Simulation summary

r2SCAN+rVV10 gives C24H20N2O12 in P-1 an electron mass (at 2° from b) of 1.1 m_e, an electron mass (at 30° from [101]) of 15 m_e and an electron mass (at 16° from [10−1]) of 21 m_e.
r2SCAN gives rhombohedral CaPd4Zn2Ga in R-3m an interband ε2 (3 eV) of 7.0 and an interband ε2 (5 eV) of 5.5.
r2SCAN gives triclinic SrCuF6 in P-1 a volume of 12.1 Å³ per atom.
r2SCAN predicts that K2NiF4-type Rb2ZnF4 in I4/mmm has a field gradient Vzz (Rb) of -0.38 ×10²¹ V/m², a field gradient's asymmetry (Rb) of 0.00, a quadrupole coupling size (Rb) of 1.23 MHz, a highest NQR line (Rb) of 0.616 MHz, a field gradient Vzz (Zn) of -3.12 ×10²¹ V/m² and a field gradient's asymmetry (Zn) of 0.00.
r2SCAN+SOC predicts that low-cristobalite AlPO4 in C2221 has a valence spin splitting of 0.00 meV and a conduction spin splitting of 0.00 meV.
r2SCAN predicts that cubic TaVWMo in F-43m has a colour CIELAB (L*) of 81, a colour CIELAB (a*) of 0.00, a colour CIELAB (b*) of 0.00 and a colour CIELAB (C*) of 1.
r2SCAN gives cubic HoTl in Pm-3m a states at the Fermi level per eV per atom of its element (Ho 5d) of 1.01, a states at the Fermi level per eV per atom of its element (Tl 6s) of 0.058 and a states at the Fermi level per eV per atom of its element (Tl 6p) of 0.27.
r2SCAN predicts that Y2FeRh5B2 in P4/mbm has a site moments (Y) of -0.04 μB and a site moments (Fe) of 3.53 μB.
r2SCAN+U+rVV10 gives monoclinic RbLiCoI4 in P2_1/m a formation energy of -0.98 eV per atom.
r2SCAN+rVV10 gives triclinic C3H4KN9O3 in P-1 a mean Bader basin volume (K) of 20.4 Å³, a mean Bader basin volume (C) of 6.6 Å³, a mean Bader basin volume (O) of 17.4 Å³, a mean Bader basin volume (N) of 12.3 Å³ and a mean Bader basin volume (H) of 3.5 Å³.
r2SCAN+U predicts that cubic Cu3Ni4NbO12 in Im-3 has an interband ε2 (3 eV) of 7.9 and an interband ε2 (5 eV) of 7.7.
r2SCAN predicts that hexagonal NbRuAs in P-62m has a unscreened plasma energy of free electrons of 1.93 eV, a least unscreened plasma energy over polarisations of 1.84 eV, a lowest plasmon of 22.40 eV, a sunlight absorbed by an opaque piece of 42 %, a daylight through a 10 nm film of 16 % and a width of hyperbolic range of 0.00 eV.
r2SCAN gives hexagonal La2Pd3Ag6 in P-62m a mean Bader basin volume (La) of 22.8 Å³, a mean Bader basin volume (Pd) of 23.0 Å³ and a mean Bader basin volume (Ag) of 19.4 Å³.
r2SCAN predicts that tetragonal Ba2Zn3Al4Ge in P-4m2 has a plasma frequency of 3.70 eV, a rms Fermi velocity of 6.15 ×10⁵ m/s, a resistivity times mean free path of 24.1 ×10⁻¹⁶ Ω m², a lowest plasma frequency of 2.50 eV, a highest plasma frequency of 4.17 eV and a resistivity times mean free path along best axis of 19.6 ×10⁻¹⁶ Ω m².
r2SCAN predicts that monoclinic CsCrP2S7 in C2 has a mean Bader charge (Cs) of 0.87 e, a mean Bader charge (Cr) of 1.42 e, a mean Bader charge (P) of 1.60 e and a mean Bader charge (S) of -0.78 e.
r2SCAN gives tetragonal CuAlAsO in P4/nmm a formation energy of -1.07 eV per atom.